Simulation summary

1. aluminum nitride (AlN), (Ti_Al + S_N) complex, charge +1, spin 1/2, about Cs symmetry, nucleus: Al with 4 N at 1.85 to 1.94 Å, 2.72 Å from the atom with the most spin: HSE (remark: the sign means little, as η is near 1) e²qQ/h of ²⁷Al -6.53 MHz, η 0.91
2. alpha-alumina, (Y_Al + La_Al) complex, charge +2, spin 1, about C1 symmetry, nucleus: Al with 5 O at 1.78 to 2.01 Å, 2.28 Å from the atom with the most spin: PBEsol on HSE06 geometries e²qQ/h of ²⁷Al 7.37 MHz, net unpaired spin inside the atomic Voronoi polyhedron -0.002 electrons